[the study of a defect (r2SCAN, against HSE06's band edges)] M-type LuTaO4, Ta self-interstitial: defect formation enthalpy at mid-gap EF under the growth conditions most favourable to the defect = 1.80 eV, ΔEf of the interstitial (EF at mid-gap, μ of the pure element) = 1.80 eV
[the study of a defect (r2SCAN+rVV10, against HSE06's band edges)] AcH2I in P-3m1, #164, substitutional As on the I site: defect formation enthalpy at mid-gap EF under the growth conditions most favourable to the defect = 3.95 eV
[the study of a defect (r2SCAN+rVV10, against HSE06's band edges)] 3R-MoSe2, Se self-interstitial: defect formation enthalpy at mid-gap EF under the growth conditions most favourable to the defect = 3.53 eV, ΔEf of the interstitial (EF at mid-gap, μ of the pure element) = 3.53 eV
[the study of a defect (r2SCAN, against HSE06's band edges)] Bi12SnO20 in I23, #197, substitutional Cr on the Sn site: defect formation enthalpy at mid-gap EF under the growth conditions most favourable to the defect = -1.25 eV
[the study of a defect (r2SCAN, against HSE06's band edges, with one trapped carrier's self-interaction removed)] BaTe2O6 in Cmcm, Zr on Te's site: defect formation enthalpy at mid-gap EF under the growth conditions most favourable to the defect = 1.21 eV, defect formation energy at mid-gap on the lowest-energy site under the most favorable growth conditions = 1.21 eV
[the study of a defect (r2SCAN, against HSE06's band edges)] Li3PaS4 in P2/c, #13, substitutional Mo on the Pa site: defect formation enthalpy at mid-gap EF under the growth conditions most favourable to the defect = 1.30 eV
[the study of a defect (r2SCAN, against HSE06's band edges)] Cd2GeAs4 in Pnma, #62, H at an interstitial site: defect formation enthalpy at mid-gap EF under the growth conditions most favourable to the defect = 1.59 eV
[the study of a defect (r2SCAN, against HSE06's band edges)] Zn4SeS3 in R3m, interstitial H: defect formation enthalpy at mid-gap EF under the growth conditions most favourable to the defect = 2.19 eV
[the study of a defect (r2SCAN, against HSE06's band edges)] ZnIn2SnP4 in I-42m, #121, substitutional Pd on the In site: defect formation enthalpy at mid-gap EF under the growth conditions most favourable to the defect = 2.24 eV
[the study of a defect (r2SCAN, against HSE06's band edges)] cubic In2O3, Cl at an interstitial site: defect formation enthalpy at mid-gap EF under the growth conditions most favourable to the defect = 4.62 eV, Cl_i formation energy (EF at midgap, elemental Cl reference) = 3.42 eV
[the study of a defect (r2SCAN, against HSE06's band edges)] sinoite (Si2ON2), Ag at an interstitial site: defect formation enthalpy at mid-gap EF under the growth conditions most favourable to the defect = 2.56 eV, ΔEf of the interstitial (EF at mid-gap, μ of the pure element) = 2.56 eV
[the study of a defect (r2SCAN+rVV10, against HSE06's band edges)] Ga4SbAs3 in P-43m, interstitial H: defect formation enthalpy at mid-gap EF under the growth conditions most favourable to the defect = 1.92 eV
[the study of a defect (r2SCAN, against HSE06's band edges)] pre-perovskite PbTiO3, substitutional Co on the Ti site: defect formation enthalpy at mid-gap EF under the growth conditions most favourable to the defect = 0.68 eV
[the study of a defect (r2SCAN, against HSE06's band edges)] Ba2Bi2O5 in P21/c, #14, Co at an interstitial site: defect formation enthalpy at mid-gap EF under the growth conditions most favourable to the defect = 1.12 eV, ΔEf of the interstitial (EF at mid-gap, μ of the pure element) = 1.12 eV
[the study of a defect (r2SCAN, against HSE06's band edges, with one trapped carrier's self-interaction removed)] Cd2ZnS3 in Imm2, Ag on Cd's site: defect formation enthalpy at mid-gap EF under the growth conditions most favourable to the defect = 0.47 eV
[the study of a defect (r2SCAN, against HSE06's band edges)] Cu2HgSiTe2S2 in C2, #5, S self-interstitial: defect formation enthalpy at mid-gap EF under the growth conditions most favourable to the defect = 2.05 eV, ΔEf of the interstitial (EF at mid-gap, μ of the pure element) = 1.05 eV
[the study of a defect (r2SCAN, against HSE06's band edges)] orthorhombic perovskite PbZrO3 in Pbam, #55, substitutional Cr on the Zr site: defect formation enthalpy at mid-gap EF under the growth conditions most favourable to the defect = 0.21 eV
[the study of a defect (r2SCAN, against HSE06's band edges)] diamond (C), Mg on a lattice site: defect formation enthalpy at mid-gap EF under the growth conditions most favourable to the defect = 10.88 eV
[the study of a defect (r2SCAN+rVV10, against HSE06's band edges)] wurtzite InAs in P63mc, interstitial Cl: defect formation enthalpy at mid-gap EF under the growth conditions most favourable to the defect = 2.08 eV, ΔEf of the interstitial (EF at mid-gap, μ of the pure element) = 0.37 eV
[the study of a defect (r2SCAN, against HSE06's band edges)] Sc3Ga5O12 in Ia-3d, Co on Ga's site: defect formation enthalpy at mid-gap EF under the growth conditions most favourable to the defect = 0.21 eV, defect formation energy at mid-gap on the lowest-energy site under the most favorable growth conditions = 0.21 eV
[the study of a defect (r2SCAN+rVV10, against HSE06's band edges)] PdGeS3 in C2/m, Ge on S's site: defect formation enthalpy at mid-gap EF under the growth conditions most favourable to the defect = 2.11 eV
[the study of a defect (r2SCAN+rVV10, against HSE06's band edges, with one trapped carrier's self-interaction removed)] Cd4Se3S in Pmn21, Sb on Se's site: defect formation enthalpy at mid-gap EF under the growth conditions most favourable to the defect = 1.28 eV
[the study of a defect (r2SCAN, against HSE06's band edges, with one trapped carrier's self-interaction removed)] sillenite-type Bi12GeO20, Cd at an interstitial site: defect formation enthalpy at mid-gap EF under the growth conditions most favourable to the defect = 2.00 eV, ΔEf of the interstitial (EF at mid-gap, μ of the pure element) = 1.65 eV
[the study of a defect (r2SCAN+rVV10, against HSE06's band edges, with one trapped carrier's self-interaction removed)] Cd3BeSe4 in P-43m, #215, substitutional Cu on the Cd site: defect formation enthalpy at mid-gap EF under the growth conditions most favourable to the defect = 0.09 eV
[the study of a defect (r2SCAN, against HSE06's band edges)] monoclinic HfO2 in P21/c, Bi on Hf's site: defect formation enthalpy at mid-gap EF under the growth conditions most favourable to the defect = 0.67 eV
[the study of a defect (r2SCAN, against HSE06's band edges, with one trapped carrier's self-interaction removed)] Y2Si4CN6 in P21/c, #14, substitutional B on the Si site: defect formation enthalpy at mid-gap EF under the growth conditions most favourable to the defect = 2.26 eV
[the study of a defect (r2SCAN+rVV10, against HSE06's band edges)] SnPOF7 in Pbca, Si on P's site: defect formation enthalpy at mid-gap EF under the growth conditions most favourable to the defect = 1.87 eV
[the study of a defect (r2SCAN, against HSE06's band edges)] GaAl3P4 in P-43m, #215, substitutional Si on the P site: defect formation enthalpy at mid-gap EF under the growth conditions most favourable to the defect = 1.39 eV
[the study of a defect (r2SCAN, against HSE06's band edges)] CuHg2BSe4 in I-4, #82, Co at an interstitial site: defect formation enthalpy at mid-gap EF under the growth conditions most favourable to the defect = 1.51 eV, ΔEf of the interstitial (EF at mid-gap, μ of the pure element) = 0.93 eV
[the study of a defect (r2SCAN+rVV10, against HSE06's band edges)] Ag2S3 in Fdd2, #43, substitutional Sb on the S site: defect formation enthalpy at mid-gap EF under the growth conditions most favourable to the defect = 0.09 eV
[the study of a defect (r2SCAN, against HSE06's band edges, with one trapped carrier's self-interaction removed)] monoclinic Y2WO6, substitutional Na on the Y site: defect formation enthalpy at mid-gap EF under the growth conditions most favourable to the defect = 1.45 eV
[the study of a defect (r2SCAN, against HSE06's band edges)] HfTiO4 in P-1, interstitial Cu: defect formation enthalpy at mid-gap EF under the growth conditions most favourable to the defect = 1.80 eV, ΔEf of the interstitial (EF at mid-gap, μ of the pure element) = 1.80 eV